{"formula": "Ca11ZrC24", "sg": "P-1", "xc": "r2SCAN", "net spin moment [Bohr magnetons per atom]": 0.0}
{"formula": "monoclinic Cs2 Te2 Zn1", "sg": "C2/m, No. 12", "xc": "r²SCAN+rVV10", "net spin moment [Bohr magnetons per atom]": 0.0}
{"formula": "orthorhombic lanthanum manganite", "sg": "Pnma, No. 62", "xc": "HSE06", "net spin moment [Bohr magnetons per atom]": 0.0}
{"formula": "BiFeO2(O2)", "sg": "P2/c", "xc": "r²SCAN+U", "net spin moment [Bohr magnetons per atom]": 0.0}
{"formula": "rhombohedral Ir1 N8 Ni3 Se8 Zr8", "sg": "R-3m, No. 166", "xc": "r2SCAN", "remark": "the magnetic order is undecided", "net spin moment [Bohr magnetons per atom]": 0.2}
{"formula": "orthorhombic O3 Po1 Sr1", "sg": "Pna2_1, No. 33", "xc": "r2SCAN", "net spin moment [Bohr magnetons per atom]": 0.0}
{"formula": "trigonal Co2 Mn1 Nb2 Ni1 O9", "sg": "P-3, No. 147", "xc": "r²SCAN+rVV10", "net spin moment [Bohr magnetons per atom]": 0.0}
{"formula": "orthorhombic Ba5 Ga2", "sg": "Ibam, No. 72", "xc": "r²SCAN+rVV10", "net spin moment [Bohr magnetons per atom]": 0.0}